Computed values

rocksalt tin monoselenide [Fm-3m, cubic], I(Se) defect, 1 out of 16
functional: PET-OMat-S (machine-learned potential)
substitutional energy: 0.58 eV

MgPbF6 [R-3], Sn substituting for Pb, 1 in 4
functional: HSE06
remark: doubtful: it includes the strain energy of another functional's geometry
substitutional energy: -3.35 eV

TaIrSi [Pnma], Hf substituting for Ta, 1 in 8
functional: HSE06
remark: doubtful: it includes the strain energy of another functional's geometry
substitutional energy: -0.72 eV

Zr2N2Te [P-3m1, trigonal], Ta(Zr) defect, 1 out of 12
functional: PBEsol
substitutional energy: 1.71 eV

SrAgCu2Sb2 [P-3m1, trigonal], In(Sb) defect, 1 out of 8
functional: HSE06
substitutional energy: 0.47 eV

In5AlSb6 [P3m1, trigonal], Te(Sb) defect (site 4 of 6), 1 out of 18
functional: r2SCAN
remark: doubtful
substitutional energy: 0.26 eV

Li2ScMnS4 [P2/m, monoclinic], Ti(Sc) defect, 1 out of 4
functional: PET-OMat-S (machine-learned potential)
substitutional energy: 1.15 eV

Cu3Au-type MnNi3, Ge(Ni) defect, 1 out of 24
functional: TM
remark: doubtful: it includes the strain energy of another functional's geometry
substitutional energy: -1.04 eV

CeNi2Al3 [P6/mmm], Sr substituting for Ce, 1 in 6
functional: PET-OMat-S (machine-learned potential)
substitutional energy: 1.26 eV

GeBiTe3 [P-1], Ga substituting for Ge, 1 in 6
functional: r2SCAN
substitutional energy: -0.84 eV

In4GaBAs6 [P1, triclinic], Si(B) defect, 1 out of 4
functional: PET-OMat-S (machine-learned potential)
substitutional energy: -1.48 eV

Ba2IrCu [R3m, rhombohedral], Pt(Cu) defect, 1 out of 7
functional: r2SCAN
substitutional energy: -1.13 eV

Hf3Zr2Se6Te4 [P3m1], Sn substituting for Zr (site 1 of 2), 1 in 6
functional: PET-OMat-S (machine-learned potential)
remark: doubtful: it includes the strain energy of another functional's geometry
substitutional energy: 3.07 eV

CaCu2O4 [Pmna], Cd substituting for Cu, 1 in 8
functional: HSE06
remark: doubtful: two programs disagree under PBEsol
substitutional energy: 0.88 eV

half-Heusler TiPtGe [F-43m], Be substituting for Pt, 1 in 8
functional: WC
remark: doubtful: it includes the strain energy of another functional's geometry
substitutional energy: 3.52 eV

In5AlAs4Sb2 [P1, triclinic], Sn(Sb) defect (next to 1 Al and 3 In), 1 out of 4
functional: PBEsol
substitutional energy: 0.74 eV

Cd5Zn2Se7 [R3m, rhombohedral], Te(Se) defect (site 3 of 7), 1 out of 21
functional: LDA
remark: doubtful: it includes the strain energy of another functional's geometry
substitutional energy: 0.29 eV

ordered Ba0.5Sr0.5Ge [Pmc2_1, orthorhombic], Rb(Ba) defect, 1 out of 8
functional: PBEsol
substitutional energy: 1.33 eV

Ti3Ga2O [P4132], Hg substituting for Ga, 1 in 8
functional: vdW-DF2
remark: doubtful: it includes the strain energy of another functional's geometry
substitutional energy: 0.76 eV

hexagonal GST-147 [P-3m1, trigonal], Zr(Sb) defect (site 2 of 2), 1 out of 16
functional: PET-OMat-S (machine-learned potential)
remark: doubtful: it includes the strain energy of another functional's geometry
substitutional energy: -1.76 eV

Pt3NiAl5 [P3m1, trigonal], Fe(Al) defect (site 4 of 5), 1 out of 20
functional: PET-OMat-S (machine-learned potential)
substitutional energy: 2.06 eV

K2HgSiTe4 [I-42m], In substituting for Hg, 1 in 4
functional: MACE-MPA-0 (machine-learned potential)
substitutional energy: -0.61 eV

copper indium telluride (CuInTe2) [I-42d, tetragonal], Ti(In) defect, 1 out of 10
functional: r2SCAN+D3(BJ)-ATM
substitutional energy: -0.08 eV

BaPtBi [P-6m2, hexagonal], La(Ba) defect, 1 out of 8
functional: r2SCAN
substitutional energy: -0.35 eV